[DFT (r2SCAN)] MoNi15Al4 (P4/mmm, #123): average Mo Bader charge = 0.79 e, average Ni Bader charge = -0.59 e, average Al Bader charge = 2.02 e